Simulation summary

1. CoAl5 (P2/m, #10): DFT-PBEsol a-axis length 4.726 Å, lattice parameter b 2.812 Å, lattice parameter c 6.482 Å, crystallographic density D_x 3.737 g/cm3, mean distance to the closest neighbouring atom 2.593 Å, β (conventional cell) 90.95 degrees